DFT results

Compound & System & Functional & Remark & Result \\
\hline
the reaction N2H4* → NH2NH* + H* on Rh(111) precovered with 6.0 Cl per nm² & 1.01 nm² cell & rev-vdW-DF2 & - & d_TS(N-H), breaking bond 1.57 angstrom; ν_imag of the transition state (magnitude, slab frozen) 910 cm⁻¹; q_ads(TS), net Bader charge 0.09 e; ΔZPE‡ (forward) -0.25 eV \\
surface reaction SiH3N(C(CH3)(NCH3))(CH3)(ads) → SiH2N(C(CH3)(NCH3))(CH3)(ads) + H(ads) on Ru(0001) & - & rev-vdW-DF2 & this method missed its lab check; it probably has a faster way to split; no saddle, as the path falls straight to the products; a reactant or product has no intact minimum & top of the proposed energy profile, with the gas-phase reactant as the zero of energy -3.40 eV \\
dicobalt hexacarbonyl tert-butylacetylene adsorbed on bare Si(100), with buckled dimers (p(2×2)) & molecular adsorption, coverage 0.42 nm⁻² & rev-vdW-DF2//r²SCAN+rVV10 & the same calculation in r2SCAN+rVV10 missed its lab check; partly dissociated, with a bond stretched by over 18% & E_ads (negative for stable adsorption) -2.08 eV \\
fluorinated (111) surface of cubic bixbyite In2O3, 3.4 F atoms/nm² & top In atom (originally bonded to 3 O and 3 F) carrying 2 NMe2 (the surface has 2 F fewer), lateral cell area of 1.78 nm² & r²SCAN+rVV10 & a state may be metastable & In Bader charge 1.88 e; net Bader charge of all ligands -0.97 e; outward relaxation of the In atom 0.37 angstrom; length of the shortest bond between In and a surface atom 2.17 angstrom; CN of In to the surface (remaining bonds, excluding ligands) 4 \\
non-crystalline In-Ga oxide of metal composition In:Ga = 1:5 & O atom (bonded to 1 In and 2 Ga; to 2 In and 2 Ga without the defect; 2.76 Å from the defect) at interstitial H (charge +1; as a hydroxyl; nearest metals Ga at 2.3 Å, Ga at 2.4 Å, Ga at 2.5 Å, In at 3.1 Å and In at 3.2 Å) & HSE06 on r²SCAN geometries & such values missed their lab check; a learned potential made the glass; the sign means little, as η is near 1 & ¹⁷O quadrupole coupling constant (C_Q) 3.24 MHz \\
otherwise H-passivated (110) surface of Ge & band of the bend of GeH bonded to three Ge (4 modes per cell) at the reacting site before the step GeH3* → GeH* + H2(g) (at two bonded surface atoms (Ge-GeH3 and Ge-H)), lateral cell size 1.4 nm² & DFT-PBEsol & - & intensity-weighted centroid of the harmonic frequencies 537 cm⁻¹ \\
non-crystalline InGaZnO4 & Ga atom (bonded to 5 O; 2.54 Å from the defect) at an O vacancy holding two H (charge +2; as one H on metal and a hydroxyl; the missing O was bonded to 3 In and 1 Zn; nearest metals In at 2.0 Å, In at 2.3 Å, In at 2.4 Å, Zn at 2.4 Å and Zn at 3.0 Å) & DFT-r2SCAN & such values missed their lab check; a learned potential made the glass & C_Q (e²qQ/h) of ⁷¹Ga 9.2 MHz; η (EFG) 0.69 \\
free-standing monolayer 1H-MoS2 with Re in place of one Mo & periodic sheet model, 81 atoms per supercell & r²SCAN+rVV10 & the spin state depends on the k-mesh & ε_HOMO relative to E_vac -4.59 eV; absolute LUMO level on the vacuum scale -4.41 eV \\
conversion of aqueous [Co(H2O)6]²⁺ to [Co(C6H4N3)(H2O)5]⁺ by uptake of C6H4N3⁻ and loss of H2O & ligand, in any protonation state: benzotriazole & ωB97M-V/C-PCM//B3LYP-D4 with no outer waters & the same calculation in ωB97M-V/SMD missed its lab check & log10 of the stability constant at 25 °C 9.7 \\
amorphous In-Ga-Zn-O (In:Ga:Zn = 5:1:6) & O atom (bonded to 2 In and 2 Zn; 3.52 Å from the defect) at an O vacancy (charge 0; the missing O was bonded to 1 In and 3 Zn; nearest metals In at 1.5 Å, Zn at 1.5 Å, Zn at 2.4 Å, Zn at 2.9 Å and In at 3.5 Å) & LAK on r²SCAN geometries & such values missed their lab check; a learned potential made the glass; it may ionize in a larger cell & ¹⁷O quadrupole coupling constant (C_Q) 2.66 MHz \\
Mo(OH)Cl4 on Mo(111) & - & RPBE//rev-vdW-DF2 & the same calculation in rev-vdW-DF2 missed its lab check; some starts fell apart, so it may be short-lived & formation energy taking Mo(s), HCl(g), H2O(g) and H2(g) as the reference states -5.31 eV \\
gaseous InFI & name: fluoroiodoindium & CCSD(T)//ωB97X-D3(BJ) & not checked against measurements; probably a little low, as the bonds to iodine come out too short & E(neutral) − E(anion) with both at the neutral equilibrium geometry 2.70 eV; anion VDE 3.52 eV \\